First-principles data

According to r2SCAN+rVV10, a substrate-free ZrO₂ film 4 cation layers thick, cut parallel to the (-101) plane of the monoclinic P21/c crystal (bare) (remark: not checked against measurements; the film left that phase as it relaxed, and what it became depends on the search) has a spacing between cation layers 1 and 2 (counted from the surface, mean of both faces) of 1.798 Å and a spacing between cation layers 2 and 3 (counted from the surface, mean of both faces) of 1.656 Å.
At the r2SCAN+rVV10 level, a free-standing (011) slab of polar orthorhombic (Pca21) Hf₀.₅Zr₀.₅O₂ with 8 cation layers (polar axis c, Hf and Zr in alternate planes, with 1 × (Cl⁻ added on the positive face and H⁺ added on the negative face) per 37 Å² cell) (remark: not checked against measurements) shows a spacing between cation layers 1 and 2 (counted from the polarization's positive face) of 1.398 Å, a spacing between cation layers 2 and 3 (counted from the polarization's positive face) of 1.971 Å, a spacing between cation layers 3 and 4 (counted from the polarization's positive face) of 1.723 Å, a spacing between cation layers 4 and 5 (counted from the polarization's positive face) of 1.838 Å, a spacing between cation layers 5 and 6 (counted from the polarization's positive face) of 1.736 Å and a spacing between cation layers 6 and 7 (counted from the polarization's positive face) of 1.876 Å.
At the r2SCAN+rVV10 level, a free-standing (001) film of 6 cation layers cut from antipolar orthorhombic (Pbca) HfO2 (indexed on a 10.0 × 5.2 × 5.0 Å cell, at +1.5% biaxial strain, bare) (remark: not checked against measurements) shows a spacing between cation layers 1 and 2 (counted from the surface, mean of both faces) of 2.442 Å, a spacing between cation layers 2 and 3 (counted from the surface, mean of both faces) of 2.496 Å and a spacing between cation layers 3 and 4 (counted from the surface, mean of both faces) of 2.491 Å.
At the r2SCAN+rVV10 level, a freestanding (101)-oriented rutile TiO₂ (P42/mnm) film 6 cation layers thick (2×1 cell, with 3 H2O taken up on each face per 50 Å² cell) (remark: not checked against measurements; sensitive to the arrangement of H) shows a spacing between cation layers 1 and 2 (counted from the face with the higher vacuum level) of 2.458 Å, a spacing between cation layers 2 and 3 (counted from the face with the higher vacuum level) of 2.514 Å, a spacing between cation layers 3 and 4 (counted from the face with the higher vacuum level) of 2.456 Å, a spacing between cation layers 4 and 5 (counted from the face with the higher vacuum level) of 2.513 Å and a spacing between cation layers 5 and 6 (counted from the face with the higher vacuum level) of 2.454 Å.